Calculated properties

Formula & Symmetry & System & Theory & Electron work function [eV] \\
\hline
AgAu (10-10) surface & R-3m & 5.1 Å thick film & PBE & 4.79 \\